First-principles data

When a nanosheet of NiSe$_{10}$Ta$_{4}$Zn is calculated with MACE-MPA-0 (machine-learned potential), the ΔE$_{mix}$ vs. isostructural 2D Ta$_{2}$NiSe$_{5}$ and 2D Ta$_{2}$ZnSe$_{5}$ is 5.318 meV per atom.